Calculated properties

Task: estimate the HSE06 on r2SCAN geometries result for a Zn atom (bonded to 5 O; 3.76 Å from the defect) at an O vacancy (charge 0; the missing O was bonded to 1 In and 3 Zn; nearest metals In at 1.5 Å, Zn at 1.8 Å, Zn at 1.9 Å, Zn at 2.6 Å and Zn at 3.0 Å) in amorphous In-Ga-Zn oxide (In:Ga:Zn = 5:1:6) (remark: such values missed their lab check; a learned potential made the glass).
Answer: ⁶⁷Zn quadrupole coupling C_Q (eQV_zz/h) 9.8 MHz

Task: estimate the LAK on r2SCAN geometries result for a Zn atom (bonded to 4 O at 1.95 to 2.04 Å) in amorphous InZnO_x (In/Zn = 1/1) (defect-free, quenched sample 4) (remark: such values missed their lab check; a learned potential made the glass).
Answer: ⁶⁷Zn quadrupole coupling C_Q (eQV_zz/h) 28.2 MHz

Q: What does HSE06 on r2SCAN geometries give for a Zn atom (bonded to 4 O; 2.97 Å from the defect) at interstitial H (charge -1; as H on metal; nearest metals Ga at 1.5 Å, Zn at 2.3 Å, Ga at 2.5 Å, Ga at 2.9 Å and Zn at 3.0 Å) in non-crystalline InGaZnO4 (remark: such values missed their lab check; a learned potential made the glass; the structure isn't a minimum in HSE06; usually not the lowest form at this charge)?
A: The ⁶⁷Zn quadrupole coupling C_Q (eQV_zz/h) is 15.6 MHz.

Q: What does LAK on r2SCAN geometries give for a Zn atom (bonded to 4 O; 2.95 Å from the defect) at interstitial H (charge -1; as a hydroxyl; nearest metals Zn at 2.5 Å, Ga at 2.5 Å, In at 2.8 Å, Zn at 2.8 Å and In at 3.0 Å) in amorphous In-Ga-Zn oxide (In:Ga:Zn = 2:2:1) (remark: such values missed their lab check; a learned potential made the glass; metals trap two of the electrons, and in HSE06 such forms are almost never as stable as charge +1)?
A: The ⁶⁷Zn quadrupole coupling C_Q (eQV_zz/h) is 13.4 MHz.

Task: estimate the LAK on r2SCAN geometries result for a Zn atom (bonded to 4 O at 1.90 to 2.04 Å) (the lower in coupling of 2 such) in amorphous InZnO_x (In/Zn = 1/3) (defect-free, quenched sample 2) (remark: such values missed their lab check; a learned potential made the glass).
Answer: ⁶⁷Zn quadrupole coupling C_Q (eQV_zz/h) 18.5 MHz

Task: estimate the r²SCAN result for a Zn atom (bonded to 4 O; 2.75 Å from the defect) at interstitial H (charge -1; as H on metal; nearest metals Zn at 1.6 Å, Zn at 2.7 Å, Zn at 2.8 Å, Zn at 3.0 Å and Zn at 3.2 Å) in amorphous GaZnO_x (Ga/Zn = 1/5) (remark: such values missed their lab check; a learned potential made the glass; usually not the lowest form at this charge; includes a lasting rearrangement of the glass).
Answer: ⁶⁷Zn quadrupole coupling C_Q (eQV_zz/h) -32.6 MHz and asymmetry ηQ of the quadrupole coupling tensor 0.42

Q: What does r²SCAN give for a Zn atom (bonded to 3 O and 1 H; to 4 O without the defect; 1.88 Å from the defect) at an O vacancy holding one H (charge +1; as H on metal; the missing O was bonded to 1 In, 1 Ga and 2 Zn; nearest metals Zn at 1.9 Å, Ga at 1.9 Å, In at 2.2 Å, Zn at 2.4 Å and In at 3.4 Å) in non-crystalline In–Ga–Zn oxide with [In]:[Ga]:[Zn] = 1:1:2 (remark: such values missed their lab check; a learned potential made the glass)?
A: The ⁶⁷Zn quadrupole coupling C_Q (eQV_zz/h) is 30.7 MHz and the asymmetry ηQ of the quadrupole coupling tensor is 0.89.

Task: estimate the HSE06 on r2SCAN geometries result for a Zn atom (bonded to 4 O; to 5 O without the defect; 3.29 Å from the defect) at an O vacancy (charge +2; the missing O was bonded to 1 Ga and 3 Zn; nearest metals Ga at 2.1 Å, Zn at 2.4 Å, Zn at 2.4 Å, Zn at 2.6 Å and Zn at 2.9 Å) in non-crystalline In–Ga–Zn oxide with [In]:[Ga]:[Zn] = 1:3:6 (remark: such values missed their lab check; a learned potential made the glass; includes a lasting rearrangement of the glass).
Answer: ⁶⁷Zn quadrupole coupling C_Q (eQV_zz/h) 5.6 MHz

Task: estimate the HSE06 on r2SCAN geometries result for a Zn atom (bonded to 3 O; to 4 O without the defect; 2.38 Å from the defect) at an O vacancy holding two H (charge +2; as one H on metal and a hydroxyl; the missing O was bonded to 1 In and 3 Zn; nearest metals Zn at 1.9 Å, Zn at 2.0 Å, Zn at 2.4 Å, In at 2.6 Å and Ga at 3.1 Å) in amorphous In-Ga-Zn oxide (In:Ga:Zn = 1:1:4) (remark: such values missed their lab check; a learned potential made the glass).
Answer: ⁶⁷Zn quadrupole coupling C_Q (eQV_zz/h) 47.8 MHz

Task: estimate the LAK on r2SCAN geometries result for a Zn atom (bonded to 4 O; 2.23 Å from the defect) at an O vacancy (charge +2; the missing O was bonded to 1 In and 3 Zn; nearest metals Zn at 2.0 Å, Zn at 2.2 Å, In at 2.4 Å, Zn at 2.7 Å and Zn at 3.3 Å) in amorphous InZnO_x (In/Zn = 1/2) (remark: such values missed their lab check; a learned potential made the glass; includes a lasting rearrangement of the glass).
Answer: ⁶⁷Zn quadrupole coupling C_Q (eQV_zz/h) 30.5 MHz

Q: What does r²SCAN give for a Zn atom (neighbours O at 1.96, 2.00 and 2.00 Å; H at 1.64 Å; nearest metal Zn at 2.89 Å; 1.64 Å from the defect) at an O vacancy holding two H (charge 0; as two H on metals; the missing O was bonded to 1 Ga and 3 Zn; nearest metals Zn at 1.7 Å, Zn at 1.9 Å, Zn at 1.9 Å, Ga at 2.4 Å and In at 3.5 Å) in non-crystalline In–Ga–Zn oxide with [In]:[Ga]:[Zn] = 1:2:1 (remark: such values missed their lab check; a learned potential made the glass; includes a lasting rearrangement of the glass)?
A: The ⁶⁷Zn quadrupole coupling C_Q (eQV_zz/h) is 16.8 MHz and the asymmetry ηQ of the quadrupole coupling tensor is 0.81.

Q: What does HSE06 on r2SCAN geometries give for a Zn atom (bonded to 4 O; 3.89 Å from the defect) at an O vacancy (charge 0; the missing O was bonded to 3 In and 1 Zn; nearest metals In at 1.8 Å, Zn at 1.8 Å, In at 2.5 Å, In at 3.1 Å and Zn at 3.6 Å) in amorphous In-Ga-Zn oxide (In:Ga:Zn = 4:2:3) (remark: such values missed their lab check; a learned potential made the glass)?
A: The ⁶⁷Zn quadrupole coupling C_Q (eQV_zz/h) is 33.8 MHz.